* lacunar spinel GaNb₄S₈: RPBE spin moment of niobium 0.00 Bohr magnetons